DFT results

At the DFT (r2SCAN) level, Fe2Co3Ge(01-11) surface in P-3m1 shows a γ_surf of 2.39 J/m2.
According to r2SCAN+U, BaCuFeO3 in Ima2 has a volume of 17.6 Å3/atom.
According to DFT (r2SCAN), La2Ge2VN5 in Cmc21 has a density ρ of 5.31 g/cm3, an energy relative to competing phases of 179 meV per atom, an E_coh per atom of 5.33 eV/atom and a D(EF) of 0.01 per eV per atom.
At the DFT (LDA) level, Li3FeN2 in Ibam shows a shear modulus of 88 GPa and a Young's modulus of 209 GPa.
At the DFT (r2SCAN) level, RaHfO3 in Pm-3m shows a theoretical bandgap energy of 4.21 eV.
At the r2SCAN+rVV10 level, Bi2VTe5 in P-1 shows a formation energy per atom of -0.32 eV/atom.
At the r2SCAN+rVV10 level, HgBe3O4 in I-42m shows a formation energy per atom of -2.08 eV/atom.
At the DFT (r2SCAN) level, Re2CN3 in P21 shows a volume of 9.2 Å3/atom.